r²SCAN ΔSCF on r²SCAN+rVV10 geometries run on clean (0001) surface of β-Si3N4, C atom (bonded to 3 H and N; C-N 1.50 Å; one of 3 alike) of intact adsorbed Hf(NEtMe)4, θ = 0.67 nm⁻² (remark: its lab check passed, but had no case like this; the surface is metastable, as it has a lower form; partly dissociated, with a bond stretched by over 18%) finished: BE(C 1s) relative to E_vac of the surface prior to adsorption (single-line experimental calibration) = 291.16 eV
r²SCAN ΔSCF on r²SCAN+rVV10 geometries run on adsorbate-free W (110) facet, C atom (in CH3; bonded to 3 H, and to 3 W of the surface; one of 2 alike) of the adsorbed product of the step AlMe2* → AlMe* + Me* (earlier: AlMe3 monomer dissociates at its bond to Me), θ = 0.88 nm⁻² (remark: its lab check passed, but had no case like this; the product may have lower forms) finished: C 1s binding energy (referenced to the Fermi level, calibrated to one measured line) = 284.44 eV
r²SCAN ΔSCF on r²SCAN+rVV10 geometries run on Si(100)-(2×1), with one Cl on each dimer atom, C atom (in C4H11O3P; bonded to 2 H and 2 C; C-C 1.53 Å) of reacted BuPO3H2 (bonded to the surface, from which Cl came loose), coverage 0.42 per nm² (remark: its lab check passed, but had no case like this; other products may be lower) finished: BE(C 1s) relative to E_vac of the surface prior to adsorption (single-line experimental calibration) = 290.68 eV
r²SCAN ΔSCF on r²SCAN+rVV10 geometries run on hydroxylated monoclinic HfO2(-111) surface (2.3 terminal OH/nm², 2.3 bridging OH/nm²), C atom (in C2CoNO3; bonded to O and Co; one of 2 alike) of the adsorbed product of the step Co(CO)3(NO) → Co(CO)2(NO)* + CO, θ = 0.76 nm⁻² (remark: its lab check passed, but had no case like this; the product may have lower forms; less sure, as electrons probably drifted into a level that the hole pulls down) finished: BE(C 1s) relative to E_vac of the surface prior to adsorption (single-line experimental calibration) = 292.04 eV
RPBE ΔSCF on r²SCAN+rVV10 geometries run on adsorbate-free Cu (111) facet, C atom (bonded to 3 H and N; one of 8 alike) of intact adsorbed Zr(NMe2)4, θ = 0.67 nm⁻² (remark: its lab check passed, but had no case like this) finished: C 1s binding energy (referenced to the Fermi level, calibrated to one measured line) = 285.55 eV
r²SCAN ΔSCF on r²SCAN+rVV10 geometries run on α-cristobalite SiO2(101) with 4.9 single silanols per nm², C atom (in C9H22O4V; bonded to H, O and 2 C; one of 3 alike) of the adsorbed product of the step O-H* + VO(OiPr)3 → O-V(OH)(OiPr)3*, coverage 0.61 per nm² (remark: its lab check passed, but had no case like this; the product may have lower forms) finished: BE(C 1s) relative to E_vac of the surface prior to adsorption (single-line experimental calibration) = 291.97 eV
HSE06 ΔSCF on r²SCAN+rVV10 geometries run on bare monoclinic ZrO2(001), C atom (in C2H5O; bonded to 2 H, O and C) of reacted EtOH (split into C2H5O (on Zr) and H (on O)), coverage 0.93 per nm² (remark: its lab check passed, but had no case like this; the surface is metastable, as it has a lower form; other products may be lower) finished: BE(C 1s) relative to E_vac of the surface prior to adsorption (single-line experimental calibration) = 291.68 eV
HSE06 ΔSCF on r²SCAN+rVV10 geometries run on AlN(0001), with three F for every four top Al atoms, C atom (bonded to 3 H and O) of intact adsorbed MeOH, coverage 1.00 per nm² (remark: its lab check passed, but had no case like this; the slab has an unscreened polarization field; the slab's own field lowers the top's lines by roughly 0.55 eV against the substrate's; a bond of the surface opens) finished: BE(C 1s) relative to E_vac of the surface prior to adsorption (single-line experimental calibration) = 292.78 eV
r²SCAN ΔSCF on r²SCAN+rVV10 geometries run on bare (101) surface of anatase TiO2, C atom (bonded to H and 2 C) of intact adsorbed pyrrole, θ = 0.86 nm⁻² finished: BE(C 1s) relative to E_vac of the surface prior to adsorption (single-line experimental calibration) = 289.47 eV
r²SCAN ΔSCF on r²SCAN+rVV10 geometries run on amorphous Al2O3 with 7.2 F atoms/nm², C atom (in CF; bonded to F, and to O and Al of the surface) of reacted CF2 (split into CF (on Al and O) and F (on Al)), θ = 0.90 nm⁻² (remark: its lab check passed, but had no case like this; one small patch, and a learned potential made the glass; the surface is metastable, as it has a lower form; other products may be lower; less sure, as electrons probably drifted into a level that the hole pulls down) finished: BE(C 1s) relative to E_vac of the surface prior to adsorption (single-line experimental calibration) = 295.84 eV
PBEsol ΔSCF on r²SCAN+rVV10 geometries run on adsorbate-free Rh (111) facet, C atom (bonded to H and 2 C, and to Rh of the surface; one of 3 alike) of intact adsorbed Pt(MeCp)Me3, θ = 1.01 nm⁻² (remark: its lab check passed, but had no case like this; partly dissociated, with a bond stretched by over 18%) finished: C 1s binding energy (referenced to the Fermi level, calibrated to one measured line) = 283.88 eV
r²SCAN ΔSCF on r²SCAN+rVV10 geometries run on adsorbate-free Co (0001) facet, C atom (bonded to H and 2 C) of intact adsorbed PhSH, θ = 1.19 nm⁻² (remark: its lab check passed, but had no case like this; at best metastable, as a reacted form is lower) finished: C 1s binding energy (referenced to the Fermi level, calibrated to one measured line) = 284.69 eV
PBEsol ΔSCF on r²SCAN+rVV10 geometries run on fluorinated ZnO(10-10) (wurtzite) with F at 11.9 per nm², C atom (in C5H7O2; bonded to H and 2 C) of reacted acetylacetone (enol) (split into C5H7O2 (on Zn) and H (on O)), θ = 0.75 nm⁻² (remark: its lab check passed, but had no case like this; the surface is metastable, as it has a lower form; other products may be lower) finished: BE(C 1s) relative to E_vac of the surface prior to adsorption (single-line experimental calibration) = 290.39 eV
PBEsol ΔSCF on r²SCAN+rVV10 geometries run on Ru(0001), with a quarter layer of O in hcp hollows (2×2), C atom (bonded to O and Co, and to 3 Ru of the surface; one of 3 alike) of intact adsorbed Co(CO)3(NO), coverage 0.99 per nm² (remark: its lab check passed, but had no case like this) finished: C 1s binding energy (referenced to the Fermi level, calibrated to one measured line) = 285.61 eV
r²SCAN ΔSCF on r²SCAN+rVV10 geometries run on RuAl(110) (clean surface), C atom (bonded to H, 2 C and Ru, and to Ru of the surface) of intact adsorbed (2,4-dimethylpentadienyl)(ethylcyclopentadienyl)ruthenium, θ = 1.00 nm⁻² (remark: its lab check passed, but had no case like this; partly dissociated, with a bond stretched by over 18%) finished: C 1s binding energy (referenced to the Fermi level, calibrated to one measured line) = 284.86 eV
r²SCAN ΔSCF on r²SCAN+rVV10 geometries run on bare 4H-SiC(11-20), C atom (bonded to O and 2 C, and to C of the surface; one of 2 alike) of intact adsorbed acetylacetone (enol), coverage 0.93 per nm² (remark: at best metastable, as a reacted form is lower) finished: BE(C 1s) relative to E_vac of the surface prior to adsorption (single-line experimental calibration) = 291.83 eV, C 1s CLS relative to the substrate component = 4.03 eV, initial-state term of ΔEB(C 1s) relative to the substrate line = 3.21 eV, C 1s XPS shift due to final-state effects, measured from the substrate's own peak = 0.82 eV